{"compound": "Chevrel-phase NdMo₆Se₈", "method": "PET-OMat-S (machine-learned potential)", "volume [Å³ per atom]": 21.1}